Calculated properties

r²SCAN molecular dynamics predicts that the recoil ejection of F from the surface of F-modified Ge(100) (3.1 F atoms/nm² added to the clean p(2×2) buckled-dimer surface) (PKA: outermost F with 1 F–Ge bond to the surface, direction: outward normal, cell: 1.28 nm², temperature: 0 K) (remark: not checked against measurements) has an outward kinetic energy of the emitted fluorine atom far from the surface, estimated for a recoil of 5.156 eV of 0.10 eV and an outward kinetic energy of the emitted fluorine atom far from the surface, estimated for a recoil of 6.942 eV of 2.03 eV.